rev-vdW-DF2 gives an ordered monolayer of the phosphonic acid C8H19O3P (R-PO(OH)2 → RPO3* + H2, R = octyl) on bare Cu(100) surface (3.94 molecules/nm², 1 per cell) (remark: this kind of calculation missed its lab check; such changes were mostly too negative) a work function shift ΔΦ on coating of -0.10 eV.